Calculated properties

According to harmonic transition-state theory on RPBE//rev-vdW-DF2, the reaction CH3OH* → CH3* + OH* on Ru(0001) precovered with 1.9 (MeCp) per nm² (periodic surface cell of 1.59 square nanometres) has a base-10 logarithm of the forward reaction rate constant in s⁻¹ at 200 °C of -2.5, a base-10 logarithm of the forward reaction rate constant in s⁻¹ at 300 °C of 0.3, a base-10 logarithm of the forward reaction rate constant in s⁻¹ at 400 °C of 2.2, a log10 of the reverse rate constant in s⁻¹ at 300 °C, per site at unit coverages of -5.0 and a decadic logarithm of the reactive sticking coefficient at 300 °C in the absence of blocking by the layer of -16.8. At the harmonic transition-state theory on optB88-vdW//rev-vdW-DF2 level, the reaction Al(CH3)2Cl* → Al(CH3)2* + Cl* on Al-terminated Al3Ti(110) precovered with 8.6 Br per nm² (1.4 nm² cell) (remark: the same calculation in rev-vdW-DF2 missed its lab check on clean surfaces' barriers; the surface itself rearranges; the layer rearranges into a lower form than its reference; the layer has a lower arrangement that the search missed; counts from the reactant's rearranged layer; the top may be too high, as its layer is in a higher form than the reactant's; may include a further rebuilding of the surface; may be too fast, as any rise to the separated fragments isn't counted) shows a base-10 logarithm of the forward reaction rate constant in s⁻¹ at 200 °C of -4.1, a base-10 logarithm of the forward reaction rate constant in s⁻¹ at 300 °C of -1.4 and a base-10 logarithm of the forward reaction rate constant in s⁻¹ at 400 °C of 0.5. According to harmonic transition-state theory on optB88-vdW//rev-vdW-DF2, the reaction NbI5* → NbI4* + I* on Si-terminated NbSi2(10-12) precovered with 3.3 N(CH3)2 per nm² (periodic surface cell of 1.53 square nanometres) (remark: the same calculation in rev-vdW-DF2 missed its lab check on clean surfaces' barriers; the barrier may be too high, as the path starts above the reactants' lowest state; the saddle has no imaginary mode on a rigid slab; the surface itself rearranges; the layer rearranges into a higher form than its reference, and a lower one may exist; the search may have missed a lower arrangement of the layer; may be too fast, as any rise to the separated fragments isn't counted) has a base-10 logarithm of the forward reaction rate constant in s⁻¹ at 200 °C of 2.5, a base-10 logarithm of the forward reaction rate constant in s⁻¹ at 300 °C of 4.2, a base-10 logarithm of the forward reaction rate constant in s⁻¹ at 400 °C of 5.4 and a decadic logarithm of the reactive sticking coefficient at 300 °C in the absence of blocking by the layer of 0.0. According to harmonic transition-state theory on RPBE//rev-vdW-DF2, the reaction Ni(Me-amd)2* → Ni(Me-amd)* + Me-amd* on Ni/Si-terminated NiSi(111) precovered with 1.3 Me-amd per nm² (1.54 nm² cell, Me-amd: N,N'-dimethylacetamidinate) (remark: the surface itself rearranges; may be too fast, as any rise to the separated fragments isn't counted) has a base-10 logarithm of the forward reaction rate constant in s⁻¹ at 200 °C of 13.0, a base-10 logarithm of the forward reaction rate constant in s⁻¹ at 300 °C of 13.1, a base-10 logarithm of the forward reaction rate constant in s⁻¹ at 400 °C of 13.1 and a decadic logarithm of the reactive sticking coefficient at 300 °C in the absence of blocking by the layer of -1.0. At the harmonic transition-state theory on optB88-vdW//rev-vdW-DF2 level, the reaction Sc(cyclo[C(CH2)CHCHCHCH])* → Sc* + cyclo[C(CH2)CHCHCHCH]* on Sc/Si-terminated ScSi(010) (axes c < a < b) (remark: the same calculation in rev-vdW-DF2 missed its lab check on barriers) shows a base-10 logarithm of the forward reaction rate constant in s⁻¹ at 200 °C of -2.8, a base-10 logarithm of the forward reaction rate constant in s⁻¹ at 300 °C of 0.0, a base-10 logarithm of the forward reaction rate constant in s⁻¹ at 400 °C of 1.9 and a log10 of the reverse rate constant in s⁻¹ at 300 °C, per site at unit coverages of 8.1. According to harmonic transition-state theory on RPBE//rev-vdW-DF2, the reaction Rh(hfac)(CO)2* → Rh(hfac)(CO)* + CO* on Rh(211) precovered with 5.6 CH3 per nm² (1.78 nm² cell, hfac: hexafluoroacetylacetonate) (remark: may be too fast, as any rise to the separated fragments isn't counted; the reactant is unbound in this method, so this means little) has a base-10 logarithm of the forward reaction rate constant in s⁻¹ at 200 °C of 7.8, a base-10 logarithm of the forward reaction rate constant in s⁻¹ at 300 °C of 8.5 and a base-10 logarithm of the forward reaction rate constant in s⁻¹ at 400 °C of 8.9. According to harmonic transition-state theory on RPBE//rev-vdW-DF2, the reaction HfCp(NH)Cl* → Hf(NH)Cl* + (Cp)* on Hf/N-terminated HfN(100) (remark: the barrier may be too low, as DFT didn't follow the whole path; a much lower path may exist; DFT didn't follow the whole path) has a base-10 logarithm of the forward reaction rate constant in s⁻¹ at 200 °C of -3.0, a base-10 logarithm of the forward reaction rate constant in s⁻¹ at 300 °C of -0.2, a base-10 logarithm of the forward reaction rate constant in s⁻¹ at 400 °C of 1.8 and a log10 of the reverse rate constant in s⁻¹ at 300 °C, per site at unit coverages of 4.2. At the harmonic transition-state theory on rev-vdW-DF2 level, the reaction AlH(iPr-amd)* → Al(iPr-amd)* + H* on Al-terminated Ni2Al3(10-11) (iPr-amd: N,N'-diisopropylacetamidinate) (remark: this method missed its lab check on barriers) shows a base-10 logarithm of the forward reaction rate constant in s⁻¹ at 200 °C of 7.1, a base-10 logarithm of the forward reaction rate constant in s⁻¹ at 300 °C of 8.7, a base-10 logarithm of the forward reaction rate constant in s⁻¹ at 400 °C of 9.9 and a log10 of the reverse rate constant in s⁻¹ at 300 °C, per site at unit coverages of 11.0.